Computed values

According to rev-vdW-DF2, the band of the O-H stretch of OH bonded to Si (one mode per cell) at the reacting site before the step (O)2Hf(NEtMe)2* + H2O → (O)2Hf(NEtMe)(OH)* + HNEtMe (earlier: Hf(NEtMe)4 binds at O-H and loses NEtMe as HNEtMe, then the grafted group loses NEtMe as HNEtMe to another O-H) on amorphous SiO2 with 4.1 OH per nm² (1.5 nm² cell) (remark: one small patch, and a learned potential made the glass) has an average length of the stretching bonds of 0.972 Å.